Relaxed structures from a DFT study of these cases, among others:
- the reaction HBr(g) → HBr(surface, split or whole) on initially bare monoclinic HfO2(-111), after adsorbing 0.8 HBr per nm²
- the reaction HBr(g) → HBr(surface, split or whole) on initially bare monoclinic HfO2(-111), after adsorbing 1.5 HBr per nm²
- the removal of one surface atom as H2O(g) on initially bare monoclinic HfO2(-111), after adsorbing 1.5 HBr per nm²
- the reaction HBr(g) → HBr(surface, split or whole) on initially bare monoclinic HfO2(-111), after adsorbing 3.1 HBr per nm²
- the removal of one surface atom as H2O(g) on initially bare monoclinic HfO2(-111), after adsorbing 3.1 HBr per nm²
- the reaction HBr(g) → HBr(surface, split or whole) on initially bare monoclinic HfO2(-111), after adsorbing 5.3 HBr per nm²
- the removal of one surface atom as HfBr4(g) on initially bare monoclinic HfO2(-111), after adsorbing 5.3 HBr per nm²
- the removal of one surface atom as H2O(g) on initially bare monoclinic HfO2(-111), after adsorbing 5.3 HBr per nm²

They can include metastable forms and reference structures, such as a clean host or a free molecule. Learned potentials proposed many of the starting structures, and made any amorphous part.

The surface at one coverage (Br14H14Hf36O72), relaxed in r2SCAN+rVV10 with the first 36 atoms held:
136
Lattice="11.8704 0 0 -4.9449 11.0328 0 0 0 28" pbc="T T F"
O 7.925 3.174 2
O 2.319 6.852 2
O -3.286 10.529 2
O 10.59 0.415 2.448
O 4.985 4.093 2.448
O -0.62 7.771 2.448
O 4.385 0.5 2.553
O -1.22 4.177 2.553
O 5.045 7.855 2.553
O 8.164 0.628 2.949
Hf 9.442 2.306 2.904
O 2.559 4.306 2.949
Hf 3.837 5.984 2.904
O -3.046 7.983 2.949
Hf -1.768 9.662 2.904
O 1.771 1.988 3.136
O 8.036 5.665 3.136
O 2.431 9.343 3.136
Hf 3.791 2.556 3.16
Hf -1.815 6.234 3.16
Hf 4.451 9.911 3.16
Hf 6.25 0.095 3.445
Hf 0.579 0.316 3.425
Hf 0.645 3.773 3.445
Hf 6.844 3.994 3.425
Hf 6.91 7.45 3.445
Hf 1.239 7.671 3.425
O 5.826 2.099 3.943
O 0.221 5.776 3.943
O 6.486 9.454 3.943
O -0.571 2.208 4.154
O 5.695 5.886 4.154
O 0.089 9.564 4.154
O 8.513 3.061 4.492
O 2.908 6.738 4.492
O -2.697 10.416 4.492
O 3.728 2.906 5.125
O -1.879 6.574 5.119
O 4.389 10.252 5.126
O 6.646 0.16 5.508
O 1.03 3.844 5.502
O 7.294 7.524 5.505
O 0.232 0.287 5.728
O 6.492 3.956 5.734
O 0.902 7.641 5.735
Hf -0.124 5.715 6.047
Hf 6.147 9.385 6.04
Hf 5.481 2.031 6.052
O 4.219 0.424 6.193
O -1.394 4.105 6.226
O 4.881 7.771 6.229
Hf -0.285 2.269 6.288
Hf 5.984 5.943 6.309
Hf 0.374 9.62 6.293
Hf 8.519 3.502 6.465
Hf 2.931 7.165 6.479
O -1.554 9.053 6.543
Hf -2.683 10.874 6.454
O 9.655 1.679 6.565
O 4.058 5.351 6.569
Hf -2.814 7.473 6.744
Hf 8.392 0.111 6.759
Hf 2.789 3.782 6.754
O 8.035 5.503 7.038
O 1.769 1.848 7.051
O 2.456 9.166 7.068
O 7.224 1.926 7.27
O 1.626 5.602 7.258
O -3.969 9.297 7.252
O 4.471 2.847 7.62
O -1.108 6.595 7.593
O 5.15 10.218 7.604
O -0.217 2.74 8.348
O 6.012 6.389 8.398
O 0.474 10.119 8.352
O 8.837 3.521 8.586
O 3.262 7.171 8.64
O -2.364 10.946 8.553
O -3.225 7.369 8.819
O 8.064 0.058 8.87
O 2.482 3.735 8.881
Hf 1.477 1.701 9.149
Hf 7.741 5.373 9.142
Hf 2.149 9.062 9.138
O 0.224 0.142 9.346
O 6.433 3.816 9.349
Hf 7.554 2.02 9.442
Hf 1.957 5.681 9.437
Hf -3.553 9.363 9.396
O 0.9 7.514 9.469
O 0.056 5.121 9.62
Hf -1.125 6.962 9.627
Hf 5.203 10.533 9.624
Hf 4.497 3.169 9.671
O 5.679 1.419 9.766
Hf -1.306 3.638 9.807
O 6.388 8.798 9.785
O -1.51 8.934 9.773
Hf 5.01 7.303 9.941
Hf -0.698 10.872 9.855
O 9.748 1.57 10.022
O 3.247 1.637 10.142
O -2.338 5.363 10.082
O 3.918 9.02 10.105
O 4.036 5.315 10.254
H 9.777 1.477 11.007
H 4.11 5.114 11.22
Br 0.458 2.671 11.548
Br 6.983 6.319 11.505
O 1.76 5.661 11.582
Br 1.171 9.972 11.581
Br -2.875 10.385 11.828
Br 8.232 3.06 11.864
H 0.874 5.846 11.977
H 2.42 6.094 12.184
Br 5.33 10.78 12.349
Br 4.643 3.307 12.398
Br -1.02 6.909 12.37
Br 4.049 7.323 12.64
H -1.201 8.637 13.683
H 3.583 1.951 13.803
H 6.685 9.327 13.755
H 3.884 8.911 14.02
H -1.477 10.112 14.397
O -1.231 9.161 14.533
H 3.55 10.429 14.455
Br 6.984 1.238 14.789
Br 7.248 8.517 14.799
O 3.715 9.521 14.8
Br 2.928 1.234 14.899
Br 1.59 5.175 15.021
H -0.343 9.07 15.064
H 2.844 9.216 15.289
H 1.401 6.515 15.518
H 6.428 0.259 15.69
Br 1.193 8.82 16.268

The surface at one coverage (Br14H14Hf36O72), relaxed in r2SCAN+rVV10 with the first 36 atoms held:
136
Lattice="11.8704 0 0 -4.9449 11.0328 0 0 0 28" pbc="T T F"
O 7.925 3.174 2
O 2.319 6.852 2
O -3.286 10.529 2
O 10.59 0.415 2.448
O 4.985 4.093 2.448
O -0.62 7.771 2.448
O 4.385 0.5 2.553
O -1.22 4.177 2.553
O 5.045 7.855 2.553
O 8.164 0.628 2.949
Hf 9.442 2.306 2.904
O 2.559 4.306 2.949
Hf 3.837 5.984 2.904
O -3.046 7.983 2.949
Hf -1.768 9.662 2.904
O 1.771 1.988 3.136
O 8.036 5.665 3.136
O 2.431 9.343 3.136
Hf 3.791 2.556 3.16
Hf -1.815 6.234 3.16
Hf 4.451 9.911 3.16
Hf 6.25 0.095 3.445
Hf 0.579 0.316 3.425
Hf 0.645 3.773 3.445
Hf 6.844 3.994 3.425
Hf 6.91 7.45 3.445
Hf 1.239 7.671 3.425
O 5.826 2.099 3.943
O 0.221 5.776 3.943
O 6.486 9.454 3.943
O -0.571 2.208 4.154
O 5.695 5.886 4.154
O 0.089 9.564 4.154
O 8.513 3.061 4.492
O 2.908 6.738 4.492
O -2.697 10.416 4.492
O 3.734 2.905 5.122
O -1.885 6.567 5.125
O 4.393 10.249 5.122
O 6.643 0.161 5.505
O 1.032 3.85 5.501
O 7.29 7.521 5.504
O 0.232 0.281 5.737
O 6.493 3.96 5.719
O 0.892 7.627 5.74
Hf 5.489 2.032 6.044
Hf -0.127 5.709 6.05
Hf 6.144 9.388 6.054
O 4.219 0.426 6.207
O -1.384 4.095 6.222
Hf -0.278 2.267 6.3
Hf 5.972 5.942 6.291
O 4.878 7.773 6.25
Hf 0.375 9.613 6.286
Hf 8.532 3.511 6.464
Hf 2.923 7.159 6.483
O -1.555 9.033 6.532
Hf -2.681 10.859 6.454
O 9.662 1.69 6.573
O 4.046 5.356 6.551
Hf 8.4 0.112 6.738
Hf 2.788 3.784 6.748
Hf -2.82 7.461 6.756
O 1.79 1.846 7.022
O 8.003 5.507 7.032
O 2.461 9.155 7.043
O 7.25 1.955 7.242
O 1.616 5.594 7.272
O -3.972 9.27 7.262
O 4.509 2.9 7.606
O -1.145 6.537 7.615
O 5.152 10.244 7.607
O 0.468 10.084 8.321
O -0.2 2.702 8.378
O 5.975 6.334 8.416
O -2.382 10.93 8.546
O 8.864 3.629 8.627
O 3.245 7.17 8.669
O 8.015 0.028 8.815
O 2.49 3.719 8.866
O -3.23 7.318 8.864
Hf 1.508 1.672 9.126
Hf 7.675 5.383 9.123
Hf 2.148 9.06 9.119
O 0.205 0.142 9.351
Hf 7.606 1.979 9.408
O 0.874 7.49 9.402
Hf -3.591 9.354 9.419
O 6.485 3.79 9.496
Hf 1.918 5.643 9.452
O 5.666 1.387 9.638
Hf 4.517 3.138 9.647
Hf -1.1 6.983 9.637
Hf 5.156 10.667 9.637
O 0.011 5.083 9.693
O -1.513 8.924 9.707
O 6.36 8.797 9.799
Hf -0.682 10.855 9.825
Hf -1.29 3.47 9.926
O 9.63 1.619 10
Hf 4.972 7.341 9.955
O 3.281 1.614 10.131
O 3.911 9.088 10.09
O 4.009 5.293 10.282
O 9.459 5.314 10.313
H 4.088 5.125 11.245
H 9.402 5.424 11.288
O 7.466 1.88 11.543
Br 0.721 2.552 11.493
Br 6.924 6.242 11.541
Br 1.123 9.918 11.538
O 1.768 5.819 11.603
Br -2.936 10.269 11.831
O 5.224 10.607 11.849
H 6.628 2.148 11.984
H 0.873 6.068 11.961
H 8.213 2.186 12.116
H 2.43 6.345 12.122
Br -0.979 7.085 12.324
H 4.883 9.803 12.288
Br 4.727 3.221 12.426
H 10.644 0.1 12.522
Br 4.102 7.551 12.601
Br 9.712 3.579 12.684
H 3.996 1.499 13.885
H -0.287 4.266 14.074
Br 11.455 0.614 14.72
Br 3.933 0.428 14.849
H 6.321 0.508 14.815
Br 7.758 0.668 14.806
Br 0.931 4.4 14.839
H 1.099 6.856 15.186
Br 1.353 8.268 15.307
H 5.927 10.444 15.279
H 3.793 8.428 15.801
Br 5.162 8.424 16.246
